Computed values

| formula | system | functional | remark | initial-state O 1s binding-energy shift (relative to its element's mean in the defect-free film) [eV] | initial-state O 1s binding-energy shift (relative to the same atom without the defect) [eV] |
|---|---|---|---|---|---|
| amorphous InGaZnO4 (cooled at 270 K/ps) | O atom (bonded to 1 In and 2 Ga; 3.40 Å from the defect) at an O vacancy holding one H (charge -1; as H on metal; the missing O was bonded to 1 In, 1 Ga and 2 Zn; nearest metals Ga at 1.9 Å, Zn at 2.1 Å, In at 2.3 Å, Ga at 2.4 Å and Zn at 2.5 Å) | r²SCAN | not checked against measurements; a learned potential made the glass; metals trap two of the electrons, and in HSE06 such forms are almost never as stable as charge +1; without the cell's charged background, about 0.2 eV higher per unit of positive charge; with the core hole its sign may differ | -0.20 | -0.13 |